tetragonal Al₁₂Mo₂NbTi (space group No. 139), neutral Mo monovacancy, relative to the pure elements, supercell of 32 atoms by HSE06 (remark: doubtful: it includes the strain energy of another functional's geometry) => E_f 1.7 eV
wolframite NbInO₄, Lu replacing Nb, 1-in-4 replacement by DD-RSH-CAM => computed highest occupied to lowest unoccupied eigenvalue gap 3.428 eV, total spin magnetic moment of the cell 2 Bohr magnetons, max. atomic spin moment ms 0.871 Bohr magnetons
monoclinic ordered W₀.₅Mo₁.₅C (space group No. 3) by AM05 => near-Fermi-level density of states (DOS, window half-width ≈ 0.4 eV) 0.552 states/eV per atom
Ca2O2Cl3 (space group C2/m), (010) surface, 6.0 Å film by r2SCAN => specific surface energy 0.5 J/m2
monoclinic InCsBr₂ (space group No. 15), (001)-oriented surface, 10.0 Å thick film by r2SCAN => computed bandgap energy 2.6 eV
orthorhombic TiSrSi₂O₇ (space group No. 63), In replacing Ti, 1-in-4 replacement by DSH => computed maximum bandgap in the neighbourhood of the Fermi energy 6.456 eV, computed highest occupied to lowest unoccupied eigenvalue gap 6.456 eV, total spin magnetic moment of the cell 1 Bohr magnetons, max. atomic spin moment ms 0.904 Bohr magnetons
cubic SnCaSr (space group No. 216), (110)-oriented surface, 10.9 Å thick film by SCAN => ionisation energy 3.3 eV
orthorhombic ordered GaP₀.₂Sb₀.₈ (space group No. 44) by MGGAC => computed bandgap energy 1.1 eV
rhombohedral Mo₆US₈ (space group No. 148), Cl replacing S (3-fold site), dopant: Cl, 6.25% by SOGGA => near-Fermi-level density of states (DOS, window half-width ≈ 0.4 eV) 0.470 states/eV per atom, spin polarization ratio near the Fermi energy 86.41 %, total spin magnetic moment of the cell 5 Bohr magnetons, max. atomic spin moment ms 2.409 Bohr magnetons
orthorhombic Mn₂CaNAs (space group No. 63), neutral As monovacancy, 30-site supercell by HSE06 => computed maximum bandgap in the neighbourhood of the Fermi energy 0.360 eV, computed highest occupied to lowest unoccupied eigenvalue gap 0.360 eV, total spin magnetic moment of the cell 1 Bohr magnetons, max. atomic spin moment ms 3.731 Bohr magnetons
tetragonal SnTi₃C (space group No. 127), (100)-oriented surface, 11.8 Å thick film by HSE06 => vacuum work function 2.7 eV
tetragonal GaAu₂LaSi (space group No. 129), (100)-oriented surface, 8.7 Å thick film by HISS => vacuum work function 4.3 eV
tetragonal UPS (space group No. 129), (100)-oriented surface, 3.7 Å thick film by LDA+SOC => magnetic moment 0.7 μ_B/atom
orthorhombic PbTlBr₃ (space group No. 63), S replacing Br (2-fold site), 1-in-18 replacement by HSE06 => computed maximum bandgap in the neighbourhood of the Fermi energy 1.824 eV, computed highest occupied to lowest unoccupied eigenvalue gap 0.985 eV, total spin magnetic moment of the cell 1 Bohr magnetons, max. atomic spin moment ms 0.306 Bohr magnetons
Au8AgZn6 (space group R-3), (0001) surface, 10.6 Å film by HSE06 (remark: doubtful: it includes the strain energy of another functional's geometry) => specific surface energy 0.7 J/m2
monoclinic NiTi₂ZrSi₄ (space group No. 6) by vdW-DF (remark: doubtful: it includes the strain energy of another functional's geometry) => formation energy per atom -0.4 eV/atom